First-principles data

Rh$_3$HfB (Pm-3m) by PET-MAD-S 1.6 (machine-learned potential) -> K$_0$ 212 GPa
γ-titanium aluminide by rev-vdW-DF2 -> K$_0$ 117 GPa; vs expt.: TiAl (γ, P4/mmm): bulk modulus = 111 GPa
SnV (P2$_1$3), using the VGe cell parameters by HSE06 hybrid DFT -> K$_0$ 339 GPa
Ti$_5$Te$_6$Se$_2$ (C2/m) by MACE-MPA-0 (machine-learned potential) -> K$_0$ 41 GPa